Calculated properties

crystal, symmetry, case, theory, remark, result, measured
trigonal MgHf2Ni4Al, P-3m1, "(10-10) surface plane, 10.7 Å slab", HSEsol, -, calculated bandgap 0.00 eV, -
trigonal AgSbGa2S5, P3m1, -, rev-vdW-DF2, -, volume 22.0 Å3/atom, -
monoclinic Sb2Te5, C2/m, "freestanding sheet, 2 ML", LDA, -, electron affinity χ 4.68 eV, -
triclinic AgCu19, P-1, "neutral Cu vacancy defect (Vac_Cu) (site 9 of 10), supercell size: 40 atoms, chemical potential limit: Ag-rich", PET-MAD-S 1.6 (machine-learned potential), -, defect formation enthalpy ΔHf 1.26 eV, -
monoclinic CuIrS2, C2/m, "(100) surface plane, 11.7 Å slab", SCAN+rVV10, doubtful: it includes the strain energy of another functional's geometry, surface formation energy 1.15 J/m2, -
hexagonal Sr2NiCuSb2, P-6m2, "Fe dopant on a Ni site (Fe_Ni), 1 out of 4", r²SCAN, -, length of lattice vector a 4.436 Å; lattice parameter c 9.155 Å; average of the 3 shortest interatomic distances from the doping site 2.607 Å; ΔV_atom/V_atom 0.972 %, -
vysotskite (PdS), P42/m, "Ca substituting for Pd (site 3 of 3), 1 in 16", B3PW91, -, calculated width of the largest electronic gap close to EF 1.272 eV; calculated gap between the highest occupied and lowest unoccupied levels 1.272 eV, "PdS (P42/m): band gap 1.6 eV (approximate, n-type)"
trigonal Zr3TiSeTe7, P3m1, "P dopant on a Te site (P_Te) (site 6 of 7), 1 out of 21", MS0, -, density of electronic states g(E) within roughly 0.4 eV on either side of the Fermi level 0.310 states/eV per atom, -
orthorhombic LaTiMnB2, F222, -, PBEsol, -, density of electronic states g(E) within roughly 0.4 eV on either side of the Fermi level 0.922 states/eV per atom; spin polarisation near the Fermi level -2.58 %; maximum site-projected spin moment 1.244 μ_B; mixing energy relative to LaMn2B2 and LaTi2B2 in the I4/mmm structure 56.44 meV atom⁻¹, -
orthorhombic Cu4In3Sn, Pmm2, "neutral Cu vacancy defect (Vac_Cu) (next to 2 Cu, 3 In and 4 Sn), 32-atom supercell, elemental reference states", r²SCAN, -, defect formation enthalpy ΔHf 0.35 eV, -
Cd3STe2, P3m1, "neutral S vacancy (site 1 of 2), 48-atom cell", rev-vdW-DF2, -, calculated width of the largest electronic gap close to EF 0.500 eV; calculated gap between the highest occupied and lowest unoccupied levels 0.500 eV, -
orthorhombic CaB2S4, Cccm, "Na dopant on a Ca site (Na_Ca), 1 out of 6", HSE06, -, calculated width of the largest electronic gap close to EF 3.255 eV; calculated gap between the highest occupied and lowest unoccupied levels 0.000 eV, -
orthorhombic WPd3, Pmmn, "(100) surface plane, 9.0 Å slab", MS-PBEl, doubtful: it includes the strain energy of another functional's geometry, surface formation energy 2.00 J/m2, -
cubic Co8Fe4SiGe3, Pm-3m, -, PBEsol, -, ΔHf -0.18 eV/atom, -
La5In3O, Fmmm, "Pb substituting for In (9-fold site), 1 in 12", r2SCAN+rVV10, -, density of electronic states g(E) within roughly 0.4 eV on either side of the Fermi level 0.836 states/eV per atom, -
Pt5Au4, I4/mmm, -, MACE-MPA-0 (machine-learned potential), -, ΔHf 0.06 eV/atom, -
cubic Y3ScAl4, Im-3m, -, WC, doubtful: it includes the strain energy of another functional's geometry, mixing energy relative to YAl and ScAl in the Pm-3m structure 25.30 meV atom⁻¹, -
monoclinic GaAl3N3P, Pm, "Si dopant on a Ga site (Si_Ga), 1 out of 4", HSE06, -, calculated width of the largest electronic gap close to EF 1.102 eV; calculated gap between the highest occupied and lowest unoccupied levels 0.000 eV, -
Nb2AlC MAX phase, P6_3/mmc, "Au dopant on a Nb site (Au_Nb), 1 out of 16", r²SCAN, -, density of electronic states g(E) within roughly 0.4 eV on either side of the Fermi level 0.366 states/eV per atom, -
trigonal Al2B6N5P3, P3m1, -, r2SCAN+SOC, doubtful: it includes the strain energy of another functional's geometry, ΔHf -0.58 eV/atom, -
tetragonal InBi3Te4, I4/mmm, "(100) surface plane, 16.0 Å slab", HSE06, -, calculated bandgap 0.00 eV, -
tetragonal NiCu3, I4/mmm, "neutral Ni vacancy defect (Vac_Ni), 32-atom host supercell", vdW-DF2, -, density of electronic states g(E) within roughly 0.4 eV on either side of the Fermi level 0.498 states/eV per atom, -
monoclinic Na2ScCrSe4, P2/m, -, HSE06, -, calculated width of the largest electronic gap close to EF 1.273 eV; calculated gap between the highest occupied and lowest unoccupied levels 1.273 eV; maximum site-projected spin moment 3.191 μ_B, -
Zn6Cd2SeTe7, Pmm2, -, HSE06, -, median ħω of optical transitions 5.310 eV, -
tetragonal Lu2MoO6, I-42m, "(101) surface plane, 7.7 Å slab", WC, doubtful: it includes the strain energy of another functional's geometry, surface formation energy 0.75 J/m2, -
orthorhombic Mg2Cd2ZnS5, Imm2, -, MACE-MPA-0+D3(BJ) (machine-learned potential), -, volume 22.9 Å3/atom, -
orthorhombic MgHg4STe4, Imm2, "neutral S vacancy defect (Vac_S), 50-atom host supercell", r²SCAN, -, "avg. 1NN radial relaxation around the defect (+ outward, − inward) 0.074 Å; largest displacement magnitude among host-lattice atoms 1.964 Å", -
tetragonal Ag6GaSn, P4/mmm, "Cd dopant on an Ag site (Cd_Ag) (next to 8 Ag and 4 Ga), 1 out of 24", PBEsol, doubtful, density of electronic states g(E) within roughly 0.4 eV on either side of the Fermi level 0.269 states/eV per atom, -
tetragonal BaYBi, I4/mmm, -, r²SCAN, -, length of lattice vector a 4.987 Å; lattice parameter c 18.30 Å; mass per unit volume 6.353 g/cm^3; mean NN distance 3.437 Å; closest atom–atom distance 3.324 Å, -
monoclinic Ni3AgSn2Sb, Cm, "(010) surface plane, 8.2 Å slab", MACE-MPA-0 (machine-learned potential), -, surface formation energy 0.84 J/m2, -
orthorhombic InGeGaTe3, Fmm2, -, HISS, -, volume 27.8 Å3/atom, -
tetragonal Ca4Mg, I4/m, "(110) surface plane, 6.8 Å slab", HISS, -, work function 2.96 eV, -